Calculated properties

| compound | space group | method | result |
|---|---|---|---|
| RbKZrF₆ | P3̄1c | r2SCAN | avg. Bader charge (Rb) 0.93 e; avg. Bader charge (K) 0.91 e; avg. Bader charge (Zr) 2.86 e; avg. Bader charge (F) -0.78 e |
| BaMg₂Zn₉ | R3̄m | r2SCAN | free-carrier plasma energy without interband screening 4.65 eV; smallest principal value of unscreened ħω_p 3.89 eV; lowest plasmon excitation energy 11.56 eV; localised surface plasmon Q factor (−ε_1/ε_2) for 633 nm light 0.40; α_s (opaque sample) 26 %; daylight transmittance of a 10 nm film 11 % |
| Ba₂Y₂CuPtO₈ | Pnma | HSE06 | calculated smallest direct gap 2.79 eV; bandgap calculated with spin–orbit coupling (SOC) 2.69 eV |
| MgMnN2 | R-3m | r2SCAN | electron effective mass in the ab plane 1.3 m0; electron effective mass m_e* along the c direction 6.4 m0 |
| PdGeSb | P2₁/c | r2SCAN | reflectivity (450 nm) 60 %; reflectivity (550 nm) 60 %; reflectivity (633 nm) 60 %; reflectivity (650 nm) 60 % |
| Na₂PtS₃ | C2/m | r2SCAN | average volume per atom 19.2 Å³ per atom |
| WO₂F | C2/c | r2SCAN+U | hole mass along the b-axis 0.42 m0; m_h* along c 0.42 m0; effective mass of holes normal to the (100) plane 28 m0 |
| LiV4OF11 | P1 | r2SCAN+U | ΔE_hull 36 meV atom⁻¹; crystallographic density D_x 3.58 g/cc |
| WFe₄Ni₁₅ | P4/mmm | r2SCAN | Fe–Ni nearest-neighbor distance 2.46 angstrom; NN Ni–Ni separation 2.48 angstrom; W–Ni nearest-neighbor distance 2.50 angstrom |
| Y₄PtPSe₂ | P2/m | r2SCAN | ⟨ε_2^inter⟩ (800–2500 nm) 16 |
| RbLaZnBr₆ | P3̄1c | r2SCAN+rVV10 | ΔE_f -1.72 eV/atom |
| FeRhPd | I4mm | r2SCAN | avg. Bader charge (Fe) 0.73 e; avg. Bader charge (Rh) -0.36 e; avg. Bader charge (Pd) -0.36 e |
| Ta2Co21B6 | Fm-3m | r2SCAN | Fermi-level DOS including spin-orbit effects 0.72 per eV per atom; E_coh (SOC) 5.36 eV/atom |
| Mg2Be3(PO4)3(OH)·6H2O | P63 | HSE06 | calculated smallest direct gap 7.43 eV; bandgap calculated with spin–orbit coupling (SOC) 7.43 eV |
| Ba6AsSe2Br3 | C2/m | HSE06 | calculated bandgap 0.00 eV |
| MgFeGe₂O₆ | P2₁/c | r2SCAN+U shifted to the HSE06 gap | calculated E_onset − E_g 1.90 eV; absorption threshold for vertical transitions at α = 10 μm⁻¹ 4.98 eV; coefficient of direct absorption for 589 nm light 0.018 per μm; photovoltaic efficiency limit of a 0.5 μm film from direct optical transitions 2.1 % |